DFT results

## chalcopyrite copper gallium telluride, Cd substitutional on Cu (CdCu), +1.6% (001) epitaxial strain, dopant fraction 1/8
DFT (PBE) results
theoretical highest occupied to lowest unoccupied eigenvalue gap: 0.000 eV

## OICl in R-3
LAK results
theoretical widest gap in the density of states around E$_{F}$: 1.463 eV
theoretical highest occupied to lowest unoccupied eigenvalue gap: 1.463 eV

## alpha-quartz silica (0001) surface, film 5.5 angstroms in thickness
DFT (PBE) results
CBM depth below vacuum: 4.82 eV
observed: SiO2 (phase not stated): electron affinity 0.9 eV

## N$_{5}$Sb$_{3}$ (001) surface in Cmcm, film 15.6 angstroms in thickness
DFT (PBE) results
remark: doubtful: it includes the strain energy of another functional's geometry
γ$_{surf}$: 1.37 J/m^2